We ran HSE12s on Zr$_{2}$TaSe$_{6}$ (space group R$\bar{3}$) and found that its density of states within about 0.4 eV of the Fermi level is 0.341 states/eV per atom.